{"formula": "tetragonal ScV2Ge", "sg": "P4mm", "xc": "r2SCAN meta-GGA", "ρ_calc [g/cm3]": 5.55, "energy above the lowest-energy combination of other phases [meV atom⁻¹]": 267, "cohesive energy [eV/atom]": 4.57, "N(EF) [per eV per atom]": 0.47}
{"formula": "(11-23)-oriented hexagonal Mg3MoN4 surface", "sg": "P-6m2", "xc": "r2SCAN meta-GGA", "specific surface energy [J/m2]": 1.76}
{"formula": "monoclinic ZnGaSi2P4", "sg": "C2", "xc": "r²SCAN+rVV10", "volume [Å3/atom]": 19.2}
{"formula": "orthorhombic Fe3GaAl2", "sg": "Pmmm", "xc": "r2SCAN meta-GGA", "ρ_calc [g/cm3]": 6.38, "energy above the lowest-energy combination of other phases [meV atom⁻¹]": 47, "cohesive energy [eV/atom]": 4.17, "N(EF) [per eV per atom]": 0.22}
{"formula": "rhombohedral Ta2RhZn", "sg": "R-3m", "xc": "r2SCAN meta-GGA", "ρ_calc [g/cm3]": 13.79, "energy above the lowest-energy combination of other phases [meV atom⁻¹]": 174, "cohesive energy [eV/atom]": 5.92, "N(EF) [per eV per atom]": 0.68}
{"formula": "ZrTi2N3", "sg": "Immm", "xc": "r2SCAN meta-GGA", "formation enthalpy [eV/atom]": -1.89}
{"formula": "V12Cu3Ga4AlN4", "sg": "P1", "xc": "r2SCAN meta-GGA", "formation enthalpy [eV/atom]": -0.72}
{"formula": "monoclinic FeCN3H6S2", "sg": "C2/c", "xc": "HSE06+D3", "maximum local moment m_max [μ_B]": 3.63, "magnetization [T]": 0.00, "energy advantage of parallel spin alignment over the best alternative arrangement [meV per magnetic atom]": -394}
{"formula": "monoclinic Ir2OS3", "sg": "P2/m", "xc": "r²SCAN+rVV10", "remark": "the magnetic order is undecided", "maximum local moment m_max [μ_B]": 0.21, "magnetization [T]": 0.03, "absolute value of the spin polarization at EF [%]": 45, "energy advantage of parallel spin alignment over the best alternative arrangement [meV per magnetic atom]": 0.0}
{"formula": "rhombohedral SrSn2", "sg": "R-3m", "case": "start: HSE06", "xc": "G0W0@HSE06 with spin-orbit coupling", "G₀W₀ margin of the topological class [eV]": 0.85, "signed inversion gap at the G0W0 level (negative when bands are inverted) [eV]": -0.85, "lasting inversion energy E_inv at the G_0W_0 level [eV]": -0.85}
{"formula": "rhombohedral BiAtO2", "sg": "R-3m", "xc": "r2SCAN meta-GGA", "ρ_calc [g/cm3]": 8.78, "energy above the lowest-energy combination of other phases [meV atom⁻¹]": 284, "N(EF) [per eV per atom]": 0.24}
{"formula": "(0001)-oriented trigonal LiYZn2S4 surface", "sg": "P-3m1", "xc": "r²SCAN+rVV10", "ionization potential (IP) [eV]": 4.66}
{"formula": "triclinic Sr2AlSbO5", "sg": "P-1", "xc": "r2SCAN meta-GGA", "ρ_calc [g/cm3]": 4.61, "energy above the lowest-energy combination of other phases [meV atom⁻¹]": 29, "cohesive energy [eV/atom]": 5.42}
{"formula": "ZnO", "sg": "P42/mcm", "experiment": "ZnO (P63mc): saturation moment per atom 0.0045 μB (298 K, defect-induced, 480 nm sputtered oxygen-tuned film; thicker films diamagnetic, SQUID magnetometry)", "xc": "r2SCAN meta-GGA", "net magnetic moment μ [μ_B/atom]": 0.00}
{"formula": "orthorhombic NiPtAl", "sg": "Pnma", "xc": "r2SCAN meta-GGA", "shear modulus G [GPa]": 62, "modulus of elasticity [GPa]": 169}
{"formula": "CdV2O6", "sg": "Pbcn", "case": "(310) surface", "xc": "r2SCAN meta-GGA", "specific surface energy [J/m2]": 0.65}
{"formula": "TaMn2Fe6", "sg": "R-3", "case": "(12-32) surface", "xc": "r2SCAN meta-GGA", "specific surface energy [J/m2]": 2.33}
{"formula": "ZnNbF6", "sg": "P42nm", "xc": "r2SCAN meta-GGA", "remark": "the magnetic order is undecided", "net magnetic moment μ [μ_B/atom]": 0.00}
{"formula": "tetragonal FeBeSi", "sg": "I4mm", "xc": "r2SCAN meta-GGA", "volume [Å3/atom]": 9.5}
{"formula": "orthorhombic Au2RuTe3", "sg": "Pca2_1", "xc": "r²SCAN+rVV10", "volume [Å3/atom]": 22.2}
{"formula": "CuZr2O5", "sg": "P21", "xc": "r2SCAN meta-GGA", "ρ_calc [g/cm3]": 5.90, "cohesive energy [eV/atom]": 6.64}
{"formula": "GeS4", "sg": "I41/amd", "xc": "r²SCAN+rVV10", "ρ_calc [g/cm3]": 2.50, "energy above the lowest-energy combination of other phases [meV atom⁻¹]": 177, "cohesive energy [eV/atom]": 3.34}
{"formula": "monoclinic Ba2CuTe3", "sg": "P2_1/c", "xc": "r2SCAN meta-GGA", "formation enthalpy [eV/atom]": -1.42}
{"formula": "triclinic ZnCrO3", "sg": "P-1", "xc": "r²SCAN+U", "volume [Å3/atom]": 10.0}
{"formula": "cubic Zr4CoPd4Pb4", "sg": "P-43m", "xc": "r2SCAN meta-GGA", "bulk elastic modulus [GPa]": 120}
{"formula": "orthorhombic CsRbZnSn", "sg": "Ama2", "xc": "r2SCAN meta-GGA", "net magnetic moment μ [μ_B/atom]": 0.00}
{"formula": "AuGaZrO4", "sg": "P-1", "xc": "r2SCAN meta-GGA", "formation enthalpy [eV/atom]": -2.25}
{"formula": "cubic perovskite CaTiO3", "experiment": "CaTiO3 (GdFeO3-type perovskite, Pnma): bulk modulus 171 GPa (isothermal, from high-pressure compression)", "xc": "r2SCAN meta-GGA", "bulk elastic modulus [GPa]": 195}
{"formula": "monoclinic MgZrSnO4", "sg": "P2_1/c", "xc": "r²SCAN+rVV10", "computed energy band gap [eV]": 2.29}
{"formula": "hexagonal Mn7B3", "sg": "P6_3mc", "case": "double counting: fixed, bands: r2scan, kelvin: 600", "xc": "r²SCAN+DMFT at 600 K with a fixed double counting", "magnetic-ion contribution to the states at the poorer edge of the DMFT gap (0 if there is no gap or a wide band sets it) [%]": 0.00}
{"formula": "(0 1 0)-oriented orthorhombic BaSe2S surface", "sg": "Cmm2", "xc": "r²SCAN+rVV10", "specific surface energy [J/m2]": 0.61}
{"formula": "cubic Y4O5", "sg": "P-43m", "xc": "r2SCAN meta-GGA", "maximum local moment m_max [μ_B]": 0.06, "magnetization [T]": 0.15, "absolute value of the spin polarization at EF [%]": 91}